Formula; Space group; Theory; Remark; Computed smallest direct gap [eV]
lutetium tantalate; P-4m2, tetragonal; GW (G0W0 from PBE); doubtful; 2.785